Q: What does BLYP+D3(BJ) give for ordered BBr1.5I1.5 [Pm] (under 8 GPa pressure)?
A: The calculated E_gap is 1.83 eV.

Task: estimate the DFT-PBEsol result for AgSnSb [P3m1].
Answer: theoretical density 7.987 g/cm³, mean nearest-neighbor separation 2.841 angstrom, length of lattice vector a 3.857 angstrom, unit-cell edge length c 5.620 angstrom and Ag-site bond length averaged over the 6 nearest neighbours 2.843 angstrom

Task: estimate the WC result for Ag2SbScSe4 [Ama2] (remark: doubtful: it includes the strain energy of another functional's geometry).
Answer: E_f -0.40 eV per atom

Task: estimate the r2SCAN+rVV10 result for TaTi2SiC4 [P3m1] (-3% (10-10) biaxial strain).
Answer: near-Fermi-level density of states (DOS, window half-width ≈ 0.2 eV) 0.246 states/eV per atom, strain-induced change in total energy 23.98 meV per atom and average in-plane stress (σxx + σyy)/2 (tensile > 0) -10.23 GPa

Q: What does rev-vdW-DF2 give for Au2CuPbTe4 [I-42m]?
A: The calculated E_gap is 0.00 eV.

Q: What does rev-vdW-DF2 give for Sn2Si5C4Ge3 [R3m] (under 0.5 GPa pressure)?
A: The near-Fermi-level density of states (DOS, window half-width ≈ 0.4 eV) is 0.198 states/eV per atom.

Task: estimate the MACE-MPA-0 (machine-learned potential) result for CoMoAs2 [P63/mmc].
Answer: lowest zone-centre optic mode frequency (negative when imaginary) 97.62 cm-1

Q: What does HSE12s give for RbCuMnTe2 [I-4m2]?
A: The net magnetization is 1.00 μB/atom.

Q: What does PBEsol+SOC give for Co3Zn4 [R-3m] (lattice fixed to that of Ir3Zn4) (remark: doubtful: a control may not isolate what it is meant to, or may not be quite as described)?
A: The net magnetization is 0.41 μB/atom.

Task: estimate the WC result for barium hexafluoronickelate(IV) [R-3m].
Answer: calculated E_gap 1.47 eV

Q: What does mTASK give for LaPtSbO6 [P312]?
A: The CBM effective mass is 1.50 mₑ.

Task: estimate the MS-B86bl result for MoSnO2 [P3m1].
Answer: calculated E_gap 0.00 eV

Task: estimate the DFT-r2SCAN result for Ta2NbN3 [P-6] ((0001) in-plane biaxial strain of +1.5%, no out-of-plane cell relaxation).
Answer: mean nearest-neighbor separation 2.101 angstrom, shortest N–X distance (X in the first shell) 2.055 angstrom and longest N bond length in the first coordination shell 2.206 angstrom

Task: estimate the DFT-PBEsol result for Cr3Ni [Pm-3n].
Answer: near-Fermi-level density of states (DOS, window half-width ≈ 0.2 eV) 1.443 states/eV per atom, polycrystalline shear modulus in the Voigt-Reuss-Hill approximation 118.7 GPa, polycrystalline Young's modulus (Hill) 310.7 GPa, elastic stiffness constant C11 507.5 GPa, elastic stiffness constant C12 152.6 GPa and elastic stiffness constant C44 90.20 GPa

Q: What does PET-OMat-S (machine-learned potential) give for ErFeGa5 [P4/mmm] (remark: without LO-TO splitting)?
A: The maximum zone-center phonon frequency (no LO-TO splitting) is 264 cm-1.

Task: estimate the MACE-MPA-0 (machine-learned potential) result for SnMn4Se2Te3 [I-4m2].
Answer: mean atomic volume 31.8 Å³ per atom